[HSE06@PBE] ordered W₀.₅Mo₀.₅O₃ [#31], sheet, 2 layers: calculated bandgap energy = 2.81 eV